## HfTaSe3Te [P3m1], I substituting for Te, 1 in 4
rev-vdW-DF2 results
near-Fermi-level density of states (DOS, window half-width ≈ 0.4 eV): 0.368 states/eV per atom

## Cu2TiTe3 [P21/m], sheet, 1 layer
r2SCAN+D3(BJ) results
IP: 4.50 eV

## RbNaPb$_{2}$As$_{2}$ [P3m1], Bi$_{\mathrm{Pb}}$ (site 2 of 2), 1-in-8 replacement
DFT-r2SCAN results
remark: doubtful
substitution energy: 0.65 eV

## MoRh$_{3}$Zn$_{2}$ [P4/mmm]
PET-OMAD-S (machine-learned potential) results
formation energy from the elements: -0.33 eV/atom

## Al$_{2}$S$_{3}$ [R$\bar{3}$], Si$_{\mathrm{Al}}$ (site 2 of 3), 1-in-16 replacement
DFT (LDA) results
remark: doubtful: it includes the strain energy of another functional's geometry
substitution energy: 2.48 eV

## Nb$_{3}$WMo$_{2}$ [Imma]
DFT-PBEsol results
remark: without LO-TO splitting
highest optical phonon frequency at Γ: 256 cm-1

## La$_{2}$CoPdC [P4/mmm], neutral V$_{\mathrm{La}}$, supercell size: 30 atoms
SOGGA results
near-Fermi-level density of states (DOS, window half-width ≈ 0.4 eV): 0.570 states/eV per atom

## Pt3Pd3Ge2Si [P3], neutral Si-on-Ge antisite (3-fold site), 27-atom cell
DFT-HSE06 results
near-Fermi-level density of states (DOS, window half-width ≈ 0.4 eV): 0.147 states/eV per atom

## In$_{5}$GaSe$_{3}$S$_{3}$ [Cm], two-dimensional (2D) nanosheet, 1-layer slab
rev-vdW-DF2 results
remark: doubtful: it includes the strain energy of another functional's geometry
formation energy from the elements: -0.51 eV/atom

## NbTi$_{2}$Mo$_{2}$S$_{10}$ [Cm]
r2SCAN+D3(BJ) results
mean interlayer spacing ⟨d⟩: 6.004 Å

## Ag4BiSb3O4S4 [I4mm]
HSE06+D3 results
remark: doubtful: the cell and its end members may not have kept one structure
E$_{mix}$ (ref. AgBiOS and AgSbOS, both P4/nmm): -7.919 meV/atom

## TiPt$_{5}$Au$_{3}$ [Imm2]
EAM (force field) results
G$_{H}$: 33.91 GPa
polycrystalline Young's modulus (Hill): 96.47 GPa
ω$_{max}$(Γ) of the simulation cell: 224.7 cm-1
E$_{mix}$ (ref. TiPt$_{8}$ and TiAu$_{8}$, both I4/mmm): 162.9 meV/atom
Poisson's ratio (Hill): 0.422
longitudinal sound speed in the polycrystalline material: 3.669 km s⁻¹

## Ga$_{2}$Al$_{3}$PAs$_{4}$ [Imm2]
DFT-HSE06 results
unit-cell parameter a: 5.630 Å
lattice parameter b: 28.16 Å
c: 3.981 Å
crystallographic density D$_{x}$: 4.101 g cm⁻³
⟨d$_{NN}$⟩: 2.431 Å
average nearest-neighbor distance around As (CN = 4): 2.449 Å

## CaP$_{2}$O$_{4}$H$_{4}$ [C2/c]
r2SCAN+rVV10 results
calculated largest gap near E$_{F}$: 6.013 eV
calculated HOMO-LUMO gap: 6.013 eV

## NbRu3 [P63/mmc]
DFT-PBEsol results
formation energy from the elements: -0.12 eV/atom

## Ca$_{2}$Pd$_{6}$Sb [C2/m], (100) facet, 9.5-Å-thick slab
PET-MAD-S 1.6 (machine-learned potential) results
surface energy σ: 1.19 J/m2